Computed values

Crystal	Space group	Method	Magnon bandwidth W from a fit to the energies of magnetic configurations [meV]	Curie-Weiss temperature from energy mapping [K]	Spin-wave velocity v_sw from exchange constants fitted to different magnetic orders [km s⁻¹]	Mean-field Néel temperature T_N from energy mapping [K]
CoF6KNi	P42/mmc, no. 131	r2SCAN+U fit to orders	118	-553	30.0	534